Computed values

ZnO, Sb_{Zn} center, charge +2, spin 1/2, about C3v symmetry, nucleus: Zn with 4 O at 1.93 to 2.11 Å, 3.31 Å from the atom with the most spin, mean of 3 alike
functional: DD-PBE0 on HSE06 geometries
remark: this charge is never the stable one
quadrupole coupling eQVzz/h of ⁶⁷Zn: 26.2 MHz
net spin on the atom (in its Voronoi cell): 0.003 electrons

InGaZnO4 in P2/m, O_{i}–Hf_{In}, Ga and Zn ordered in rows, charge 0, spin 1/2, on the In site with 6 O at a mean 2.19 Å, about Cs symmetry, nucleus: Zn with 6 O at 2.02 to 2.26 Å, 2.07 Å from the atom with the most spin
functional: PBEsol on HSE06 geometries
remark: this charge is never the stable one
quadrupole coupling eQVzz/h of ⁶⁷Zn: 14.6 MHz
net spin on the atom (in its Voronoi cell): 0.004 electrons